Pd₁₃Pt₂ [P1̄, no. 2]
functional: r2SCAN
sizes of spin moments (with spin-orbit coupling, Pd): 0.37 μB
sizes of spin moments (with spin-orbit coupling, Pt): 0.44 μB
net spin moment (with spin-orbit coupling): 5.38 μB per formula unit

CrTeS₄ [P2/m, no. 10]
functional: r2SCAN+rVV10
sizes of spin moments (with spin-orbit coupling, Cr): 2.54 μB
sizes of spin moments (with spin-orbit coupling, S): 0.14 μB

PaNCl [Pmmn, no. 59]
functional: r2SCAN+rVV10
sizes of spin moments (with spin-orbit coupling, Pa): 0.60 μB
net spin moment (with spin-orbit coupling): 0.93 μB per formula unit

TaMnNi₁₄ [P4/mmm, no. 123]
functional: r2SCAN
sizes of spin moments (with spin-orbit coupling, Ta): 0.17 μB
sizes of spin moments (with spin-orbit coupling, Mn): 3.64 μB
net spin moment (with spin-orbit coupling): 10.92 μB per formula unit

Hf₂Mn [Cmcm, no. 63]
functional: r2SCAN
sizes of spin moments (with spin-orbit coupling, Mn): 3.74 μB
net spin moment (with spin-orbit coupling): 3.29 μB per formula unit

Pu2Rh3P [R-3m]
functional: r2SCAN
sizes of spin moments (with spin-orbit coupling, Pu): 4.19 μB

Tl₃MnPu₂Se₆ [C2/m, no. 12]
functional: r2SCAN+rVV10
sizes of spin moments (with spin-orbit coupling, Mn): 4.40 μB
sizes of spin moments (with spin-orbit coupling, Pu): 4.38 μB
net spin moment (with spin-orbit coupling): 13.71 μB per formula unit

Fe₆CoIr [Cmmm, no. 65]
functional: r2SCAN
sizes of spin moments (with spin-orbit coupling, Co): 1.98 μB
sizes of spin moments (with spin-orbit coupling, Ir): 0.76 μB
net spin moment (with spin-orbit coupling): 19.42 μB per formula unit

Sc₂WMn₅B₂ [P4/mbm, no. 127]
functional: r2SCAN
sizes of spin moments (with spin-orbit coupling, Sc): 0.32 μB
sizes of spin moments (with spin-orbit coupling, W): 0.93 μB
sizes of spin moments (with spin-orbit coupling, B): 0.25 μB
net spin moment (with spin-orbit coupling): 9.93 μB per formula unit

ordered Sr₀.₅Ca₀.₅PuTe₂ [P2/m, no. 10]
functional: r2SCAN+rVV10
sizes of spin moments (with spin-orbit coupling, Pu): 5.19 μB

Cr₂CoIr [I4/mmm, no. 139]
functional: r2SCAN
sizes of spin moments (with spin-orbit coupling, Cr): 2.62 μB
sizes of spin moments (with spin-orbit coupling, Co): 1.46 μB
sizes of spin moments (with spin-orbit coupling, Ir): 0.15 μB

Rb₂Hg₂CrBr₄ [I4/mmm, no. 139]
functional: r2SCAN+rVV10
sizes of spin moments (with spin-orbit coupling, Cr): 3.40 μB